First-principles data

r²SCAN+rVV10 with PBEsol's Born charges and ε∞ predicts that Ruddlesden-Popper Sr5Ti4O13 with 2 Al for Ti and 1 O vacancy in 2 formula units (lowest arrangement found, stress-free, space group C2, the ideal Ruddlesden-Popper cell's axes a ≤ b, single domain at 0 K and fixed strain) (remark: this method missed its lab check; the cell is polar, so this may be a frozen ferroelectric's response) has a smallest principal value of the zero-frequency dielectric tensor of 30.5, a median eigenvalue of the static permittivity tensor ε_s of 88.4 and a maximum static dielectric eigenvalue ε_max of 89.8.

LAK on r²SCAN geometries predicts that a Zn atom (bonded to 4 O; 3.98 Å from the defect) at an O vacancy (charge 0; the missing O was bonded to 1 Ga and 3 Zn; nearest metals Ga at 1.4 Å, Zn at 1.7 Å, Zn at 1.8 Å, Zn at 2.5 Å and Zn at 3.5 Å) in amorphous indium gallium zinc oxide with an atomic ratio of In:Ga:Zn = 1:3:6 (remark: such values missed their lab check; a learned potential made the glass) has a ⁶⁷Zn quadrupole coupling constant (C_Q) of 13.8 MHz.

r²SCAN+rVV10 predicts that erbium-doped ZrO2, antipolar orthorhombic phase (Pbca), 6.25% of cation sites doped, 1.56% of oxygen sites vacant as compensation (in-plane lattice fixed to the polar phase's (111) plane at +2% biaxial strain, most stable orientation of this phase, one Zr30Er2O63 special quasirandom structure) has an effective CN of Er of 6.4, a mean bond length around Er of 2.270 angstrom, an effective CN of Zr of 6.7, a mean bond length around Zr of 2.159 angstrom, an effective CN of O of 3.4 and a mean bond length around O of 2.163 angstrom.

r2SCAN meta-GGA predicts that a Ga atom (bonded to 4 O; 3.05 Å from the defect) at interstitial H (charge -1; as a hydroxyl; nearest metals Zn at 2.3 Å, Ga at 2.3 Å, Ga at 2.4 Å, Ga at 2.7 Å and Ga at 3.0 Å) in amorphous Ga-Zn mixed oxide with a molar Ga-to-Zn ratio of 5:1 (remark: not checked against measurements; a learned potential made the glass; metals trap two of the electrons; includes a lasting rearrangement of the glass; without the cell's charged background, about 0.2 eV higher per unit of positive charge; with the core hole its sign may differ) has an initial-state Ga 1s binding energy relative to the average for gallium in the defect-free film of 0.10 eV and a Ga 1s binding energy shift without final-state effects, relative to the same atom in the absence of the defect of -0.08 eV.

HSE06 hybrid DFT predicts that the Cl_O substitutional defect in the Mo(110)/m-HfO2(010)/Mo(110) heterostructure (N = 9.4×10¹³ cm⁻², m-HfO2 site coordinated to 3 Hf, 9.9 Å from the electrode's outermost plane at interface 1) (remark: one site in one model; not checked against measurements) has a defect formation energy at the electrode Fermi level, referenced to Cl2 and O2 molecules of 5.21 eV.

rev-vdW-DF2 predicts that an adsorbed P atom on the Mo(111) surface (1.9 phosphorus atoms per square nanometre, energetically most favourable site) (remark: this method missed its lab check on pure metals) has an energy change on dissociating gaseous PH3 into one P adatom and 3/2 H2(g) (negative if energy is released) of -2.60 eV.

r2SCAN meta-GGA gives heavily doped InSb (F-43m) with 6.25% substitution of In by Cd ([Cd] = 9.0×10²⁰ cm⁻³) (neutral dopants in a periodic supercell, undoped r2SCAN+rVV10 lattice parameters) (remark: not checked against measurements) an average relative change in lattice parameter for an unconstrained cell of -0.112 %, a dopant lattice expansion coefficient β = (Δa/a)/N of -1.25 Å³ and a calculated lattice-strain component of ΔE_g upon doping of 0.021 eV.

r²SCAN+rVV10 predicts that the reaction Si-C + CH3OH → Si-OCH3 + H-C of one molecule with one Si-C bond in amorphous SiBCN with 8 at.% H (Si28B24N54C8H10 model) (avg. over 3 typical bond sites) (remark: barely checked against measurements; the glass is a bond-switching model; this glass's gap and easiest reactions may be those of defects; probably about 0.2 eV too low, to judge by coupled cluster on molecules; many such bonds gave no path; at some sites the attacked bond doesn't fully break; at some sites it includes the molecule's move from another atom, where it may react more easily) has an E_TS − E(lowest state of the molecule beside the bond) of 4.22 eV.

rev-vdW-DF2 predicts that the elementary step CH3CH2OH* → CH2CH2OH* + H* on Cl-covered Ir(111) with 7.8 preadsorbed Cl atoms per nm² (lateral cell area: 1.03 nm²) (remark: the barrier may be too high, as the path starts above the reactants' lowest state; the search may have missed a lower arrangement of the layer) has a breaking C-H bond distance at the TS of 1.51 angstrom, a ν_imag of the transition state (magnitude, slab frozen) of 770 1/cm, a net Bader charge of the adsorbate at the transition state of 0.23 e and a zero-point vibrational energy correction to the forward reaction barrier of -0.10 eV.

r²SCAN-D4/SMD//B3LYP-D4 with 12 explicit outer waters predicts that the aqueous equilibrium [WO2(OH)2(H2O)2] + C7H6O3 ⇌ [WO(C7H4O3)(OH)2(H2O)] + 2 H2O (ligand, in any protonation state: salicylate) (remark: not checked against measurements, and ωB97M-V/SMD's mean absolute error on binding constants is 2.5 log units) has a logarithm of the equilibrium constant (log_10 K) at 25 °C of 2.3.

r²SCAN+rVV10 gives a gain peak (mostly the antisymmetric C-H stretch of CH3 bonded to N; the higher in wavenumber of 2 such) in the infrared difference spectrum (after less before, reacting groups only, field normal to the surface, 20 cm-1 line width) of the step Ge-H* + Hf(NMe2)4 → Ge-Hf(NMe2)3* + HNMe2 on Ge(100)-(2×1):H with one H bonded to each Ge of every dimer (A_cell = 1.3 nm²) (remark: not checked against measurements; the product may have lower forms) a ΔI_IR gained per cell (equal-height single line) of 4.9 km/mol.

r²SCAN-D4//ωB97X-D3(BJ) predicts that the gas-phase ion-pair formation e⁻ + CrCp(CO)2(NO) → CrCp(CO)2⁺ + NO⁻ + e⁻ (remark: not checked against measurements; the double hybrid and the other functionals disagree) has a reaction threshold energy from thermochemistry at 0 K of 9.78 eV.